Calculated properties

amorphous mixed oxide of indium, gallium and zinc in the atomic proportions 2:3:1, O atom (neighbours Ga at 1.93 Å (which has 3 O), Zn at 1.97 Å (4 O), Ga at 2.05 Å (5 O), In at 2.25 Å (5 O); 2.41 Å from the defect) at an O vacancy holding one H (charge 0; as H on metal; the missing O was bonded to 1 In and 2 Ga; nearest metals Ga at 1.8 Å, Ga at 1.9 Å, In at 2.2 Å, Ga at 3.5 Å and Ga at 3.8 Å) / HSE06 on r2SCAN geometries (remark: not checked against measurements; a learned potential made the glass; this form is never the stable one in HSE06) / ¹⁷O isotropic hfcc: -50.1 MHz / ¹⁷O hyperfine coupling Axx (smallest-magnitude principal value): -42.2 MHz / ¹⁷O hyperfine coupling Ayy (intermediate-magnitude principal value): -42.3 MHz / largest-magnitude principal component of the oxygen-17 hyperfine interaction: -65.9 MHz
non-crystalline InGaZnO4 formed by cooling at 3 kelvin per picosecond, O atom (neighbours Ga at 1.86 Å (which has 3 O), In at 2.12 Å (6 O), In at 2.16 Å (6 O), In at 2.37 Å (6 O); 2.91 Å from the defect) at an O vacancy (charge +1; the missing O was bonded to 1 In, 1 Ga and 2 Zn; nearest metals Ga at 1.9 Å, Zn at 2.0 Å, Zn at 2.3 Å, In at 2.5 Å and Zn at 3.0 Å) / r2SCAN (remark: not checked against measurements; a learned potential made the glass; this form is never the stable one in HSE06) / ¹⁷O isotropic hfcc: -47.3 MHz / ¹⁷O hyperfine coupling Axx (smallest-magnitude principal value): -36.7 MHz / ¹⁷O hyperfine coupling Ayy (intermediate-magnitude principal value): -36.9 MHz / largest-magnitude principal component of the oxygen-17 hyperfine interaction: -68.3 MHz